Simulation summary

1. Al6GaP2As5 (space group #160), neutral As vacancy (site 3 of 5), 42-atom cell, from the pure elements: DFT (LDA) (remark: doubtful: it includes the strain energy of another functional's geometry) formation energy 4.04 eV
2. PtK4P2 (space group #166), neutral Pt on the P site, 28-atom cell, from the pure elements: r2SCAN+SOC formation energy 1.95 eV
3. Ga3InP3As (space group #160), neutral P on the Ga site (site 2 of 3), 32-atom cell, from the pure elements: DFT-PBEsol (remark: doubtful) formation energy 2.24 eV
4. Sn3InAg12 (space group #123), neutral Sn vacancy (site 1 of 2), 32-atom cell, from the pure elements: DFT-PBEsol (remark: doubtful) formation energy 0.96 eV
5. Ta4WCr (space group P4/mmm), neutral Ta vacancy (next to 1 Cr, 9 Ta and 4 W), 24-atom cell, from the pure elements: PET-OMat-S (machine-learned potential) formation energy 3.93 eV
6. Ga6As5Sb (space group #156), neutral interstitial O, 36-atom cell, from the pure elements: vdW-DF2 (remark: doubtful: it includes the strain energy of another functional's geometry) formation energy -0.96 eV
7. AlCu2Ti (space group #194), neutral Cu vacancy, 32-atom cell, from the pure elements: DFT-PBEsol formation energy 1.51 eV
8. SrInSn4 (space group Immm), neutral Sr vacancy, 24-atom cell, from the pure elements: DFT-HSE06 (remark: doubtful: it includes the strain energy of another functional's geometry) formation energy 2.83 eV
9. W3Ti2Hf3C4 (space group #156), neutral Ti on the W site (site 1 of 3), 48-atom cell, from the pure elements: MACE-MPA-0 (machine-learned potential) formation energy -1.43 eV
10. TaGaO4 (space group #30), neutral Ta vacancy, 24-atom cell, from the pure elements: AM05 (remark: doubtful: it includes the strain energy of another functional's geometry) formation energy 17.61 eV
11. Mo4SSe6Te (space group #156), neutral Te self-interstitial, 48-atom cell, from the pure elements: HSE06+D3(BJ) (remark: doubtful: it includes the strain energy of another functional's geometry) formation energy 1.99 eV
12. CsPH (space group P1), neutral H vacancy (3-fold site), 36-atom cell, from the pure elements: PET-OMat-S (machine-learned potential) formation energy 0.68 eV